First-principles data

With DFT (LDA), we obtain for a neutral missing chlorine atom (VCl) (next to 1 Cu and 1 Pd) in Cl6 Cs2 Cu1 Pd1 in I4/mmm (cell size N_atoms = 30) a DOS within ~0.4 eV of EF of 0.323 states/eV per atom.